When CsNaNbBr6 (P-31c, no. 163) is calculated with r2SCAN+rVV10 shifted to the HSE06 gap, the refractive index at 589 nm (E ⊥ c) is 1.81 and the refractive index at 589 nm for light polarized along c is 1.85.
When C10H12O4N2 (P-1, no. 2) is calculated with r2SCAN+rVV10 shifted to the HSE06 gap, the n at 589 nm along the indicatrix axis 40° from the crystallographic c axis is 1.52, the real part of the refractive index at 589 nm with the electric field 44° off the a axis is 1.83 and the refractive index at 589 nm for light polarized at 36° to b is 1.86.
We ran r2SCAN+U shifted to the HSE06 gap on BaCo(SeO3)2 (C2/c, no. 15) and found that its real part of the refractive index at 589 nm with the electric field 45° off the a axis is 1.78, its n at 589 nm along the indicatrix axis 40° from the crystallographic c axis is 1.91 and its b-axis refractive index at 589 nm is 1.92.
We ran r2SCAN+rVV10 shifted to the HSE06 gap on KLiSrCl4 (P21/m, no. 11) and found that its b-axis refractive index at 589 nm is 1.65, its index of refraction at 589 nm approximately perpendicular to the bc-plane is 1.66 and its n at 589 nm along the indicatrix axis 9° from the crystallographic c axis is 1.67.